Computed values

Within DFT (r2SCAN), CuPt-ordered GaAs0.5P0.5 in R3m is found to have a Raman scattering efficiency of the strongest peak above 50 cm⁻¹ of 696.4 10⁻⁹ per cm and steradian, a Raman efficiency summed over all non-longitudinal modes above 50 cm⁻¹ of 2014.7 10⁻⁹ per cm and steradian, an area of the most intense Raman band as a percentage of the total spectral area of 35 % and a highest Γ-point phonon frequency without LO–TO splitting of 356 cm-1. Pd1 Rb2 Se2 in Immm was studied in DFT (r2SCAN), where its Raman scattering efficiency of the strongest peak above 50 cm⁻¹ equals 567.9 10⁻⁹ per cm and steradian, its Raman efficiency summed over all non-longitudinal modes above 50 cm⁻¹ equals 1429.5 10⁻⁹ per cm and steradian, its area of the most intense Raman band as a percentage of the total spectral area equals 40 % and its highest Γ-point phonon frequency without LO–TO splitting equals 229 cm-1.